Simulation summary

rev-vdW-DF2 run on CH2CHC(O)CHCCHC_ads on ruthenium (0001) finished: minimum bond length from adsorbed-species carbon to surface ruthenium = 2.00 Å, minimum bond length from adsorbed-species oxygen to surface ruthenium = 2.05 Å, longest C-C bond length in the adsorbate = 1.48 Å, d_C–O of the adsorbed species = 1.32 Å